Calculated properties

With PBE0-D3(BJ) on r2SCAN+rVV10 geometries, we obtain for the reaction Si-O + H2O → Si-OH + H-O of one molecule with one Si-O bond in MgSiO₃ in non-crystalline form (for cleavage of one typical 1.61 Å bond between the Si under attack (bound to 4 O) and the departing O (bound to 1 Si and 3 Mg, at 82°, 99° and 113° to that bond)) (remark: not checked against measurements; a learned potential made the glass; other bonds change too; the search is unsure in glasses with a metal) an energy of the molecular precursor state relative to the gas-phase molecule plus the empty glass of 0.07 eV.